DFT results

BLYP run on Mg3Rh2Zn4 (space group C2/m), (100) surface, 12.5 Å film finished: work function = 3.0 eV
PBEsol+SOC run on GeMgTa, thin (001)-oriented layer, about 14 Å thick, orientation given in the ordered crystal's axes, with aluminum in place of the outermost magnesium finished: work function = 4.5 eV
r2SCAN run on Al2CoTa (space group P4/mmm), (110) surface, 6.0 Å thin film finished: work function = 4.5 eV
optB88-vdW run on GaInLaY (space group F-43m), (110) surface, 7.9 Å thin film finished: work function = 3.7 eV
HSE06 run on In3SbTe2 (space group Immm), (100) surface, 8.6 Å film finished: work function = 4.5 eV
PBEsol run on CaSc4Ga5 (space group P4/mmm), (110) surface, 4.8 Å film finished: work function = 3.5 eV
PBEsol run on Al2CoNi2Pt (space group P4mm), (110) surface, 6.0 Å thin film finished: work function = 5.0 eV
HSE06+D3(BJ) run on Hf2SSe5Ta (space group Cm), two-dimensional crystal, 1-layer-thick film (remark: doubtful) finished: work function = 5.0 eV
N12 run on AgPd3Zn (space group C2/m), (001) surface, 21.1 Å thin film finished: work function = 4.1 eV
r2SCAN run on Cl3CuRb (space group I4/mmm), (100) surface, 10.2 Å thin film (remark: doubtful: the k-mesh, or the interpolation on it, may be too coarse) finished: work function = 6.3 eV
vdW-DF3-opt2 run on In2OTi6 (space group P-3m1), (10-10) surface, 20.3 Å thin film finished: work function = 4.3 eV
r2SCAN run on Cu2NiSc3 (space group Cmmm), (010) surface, 13.4 Å thin film finished: work function = 3.5 eV